First-principles data

Crystal & Symmetry & Case & Method & Remark & Substitution energy [eV] \\
\hline
Cu3In & P63/mmc & Hg substituting for In, 1 in 6 & GGA-PBEsol & - & 0.38 \\
IrIn3 & P42/mnm & Al substituting for In (8-fold site), 1 in 24 & r²SCAN & - & -0.29 \\
AlCo$_2$Fe & Fm$\bar{3}$m & manganese incorporated on the cobalt sublattice, 1 in every 16 substituted & TM & doubtful: it includes the strain energy of another functional's geometry & 1.15 \\
ilmenite NiTiO3 & R-3 & Al substituting for Ti, 1 in 8 & GGA-PBEsol & not the ground state & 1.79 \\
Y5AgZn2 & Fmmm & Ca substituting for Y (15-fold site), 1 in 20 & GGA-PBEsol & - & 0.23 \\
Ge$_2$Mn$_3$Sn & P6/mmm & aluminum incorporated on the tin sublattice, 1 in every 6 substituted & PET-OMat-S (machine-learned potential) & - & 0.05 \\
Ca$_2$RuZn$_3$ & R$\bar{3}$m & strontium incorporated on the calcium sublattice, 1 in every 8 substituted & optB86b-vdW & doubtful: it includes the strain energy of another functional's geometry & 0.50 \\
SrCu2O3 & Cmmm & Ca substituting for Cu, 1 in 12 & LDA & doubtful: it includes the strain energy of another functional's geometry & -4.43 \\
Al$_2$OZr$_3$ & P4$_1$32 & chlorine incorporated on the oxygen sublattice, 1 in every 4 substituted & HSE06 & - & 3.94 \\
rocksaline MgMoN$_2$ & - & germanium incorporated on the magnesium sublattice, 1 in every 8 substituted & HSE06 & - & 4.90 \\
AgAu$_6$Sn$_5$ & Pm & zinc incorporated on the silver sublattice, 1 in every 4 substituted & PET-OMAD-S (machine-learned potential) & - & -0.49 \\
X1-lutetium oxyorthosilicate & - & niobium incorporated on the lutetium sublattice (site 2 of 2), 1 in every 8 substituted & GGA-PBEsol & - & 4.82 \\
MgCu2SiSSe3 & Cm & Te substituting for S, 1 in 4 & r²SCAN & - & 1.25 \\
Cu$_2$Si$_2$Sr & I4/mmm & platinum incorporated on the copper sublattice, 1 in every 10 substituted & LDA & doubtful: it includes the strain energy of another functional's geometry & -1.37 \\
BaO$_6$PbZr$_2$ & Cm & hydrogen incorporated on the oxygen sublattice (site 4 of 4), 1 in every 18 substituted & r²SCAN & - & 5.53 \\
Mo$_3$S$_2$Te$_6$Ti & P3m1 & bismuth incorporated on the tellurium sublattice (site 1 of 6), 1 in every 24 substituted & r2SCAN+rVV10 & - & 0.96 \\
β-silicon nitride & P6$_3$/m & palladium incorporated on the silicon sublattice, 1 in every 18 substituted & MS-B86bl & - & 8.44 \\
hafnium trisulfide (HfS$_3$) & P2$_1$/m & yttrium incorporated on the hafnium sublattice, 1 in every 8 substituted & SCAN & doubtful: it includes the strain energy of another functional's geometry & 0.27 \\
Cr$_2$MnV & I4/mmm & cadmium incorporated on the manganese sublattice, 1 in every 8 substituted & TM & doubtful: it includes the strain energy of another functional's geometry & 3.03 \\
EuFe$_4$Sb$_{12}$ & Im$\bar{3}$ & chromium incorporated on the iron sublattice, 1 in every 8 substituted & GGA-PBEsol & not the ground state; doubtful: the cells may be in different spin or electronic states, so their differences needn't come from the stated change & 0.62 \\
Au$_5$Ga$_2$LaSn & P4/mmm & zinc incorporated on the gallium sublattice, 1 in every 8 substituted & MACE-MPA-0 (machine-learned potential) & - & 0.26 \\
Ca3SiO & Imma & C substituting for O, 1 in 6 & LDA & doubtful: it includes the strain energy of another functional's geometry & 8.94 \\
B$_2$Nb$_3$ & P4/mbm & magnesium incorporated on the niobium sublattice (12-fold site), 1 in every 18 substituted & WC & doubtful: it includes the strain energy of another functional's geometry & 1.51 \\
Cd$_3$Se$_2$Te$_4$Zn$_3$ & P3m1 & mercury incorporated on the cadmium sublattice (site 1 of 3), 1 in every 12 substituted & MACE-MPA-0 (machine-learned potential) & - & 0.66 \\
D024 Pt$_3$Ti & P6$_3$/mmc & palladium incorporated on the platinum sublattice (site 1 of 2), 1 in every 24 substituted & r2SCAN+D3(BJ) & doubtful: it includes the strain energy of another functional's geometry & 0.19 \\
stannite Cu$_2$GeHgS$_4$ & I$\bar{4}$2m & bromine incorporated on the sulfur sublattice, 1 in every 16 substituted & r²SCAN & - & 1.01 \\
HfNi2As2 & P-3m1 & Cu substituting for Ni, 1 in 12 & LDA & doubtful: it includes the strain energy of another functional's geometry & 0.57 \\
HfRu$_3$Sc$_2$ & P$\bar{3}$m1 & palladium incorporated on the ruthenium sublattice (next to 1 Hf and 7 Sc), 1 in every 18 substituted & GGA-PBEsol & - & -1.17 \\
β-Ge3N4 & P63/m & Pt substituting for Ge, 1 in 12 & r2SCAN+SOC & doubtful: it includes the strain energy of another functional's geometry & 5.13 \\
Pd$_5$Se$_2$ & P$\bar{1}$ & sulfur incorporated on the selenium sublattice, 1 in every 8 substituted & r²SCAN & - & -0.12 \\
Ba$_3$CaNi & R$\bar{3}$m & copper incorporated on the nickel sublattice, 1 in every 7 substituted & HSE06 & - & -0.04 \\
BaClH$_5$O$_3$ & P4/nmm & lutetium incorporated on the barium sublattice, 1 in every 4 substituted & HSE06+D3(BJ) & doubtful: it includes the strain energy of another functional's geometry & 3.69 \\